[PBEsol] layered LiNbO2, (11-20) biaxial strain, ε = +1%: lowest optical phonon at the zone centre (negative if imaginary) = 64.41 cm⁻¹, mean electronic relative permittivity = 8.523, long-wavelength refractive index (mean over directions) = 2.919
[PBEsol] trigonal RuCoRh (#156): volume = 12.5 Å³ per atom
[PBE] Li3Fe3NbO8 (R-3m) (remark: doubtful): density of states within about 0.4 eV of the Fermi level = 0.329 states/eV per atom, spin polarisation near the Fermi level = -76.27 %
[PBEsol] δ-MoN (#186): elastic constant C33 = 794.9 GPa, elastic constant C44 = 294.5 GPa, Poisson's ratio (Hill average) = 0.237, longitudinal speed of sound in a polycrystal = 8.544 km/s, transverse speed of sound in a polycrystal = 5.014 km/s, elastic Debye temperature = 772.8 K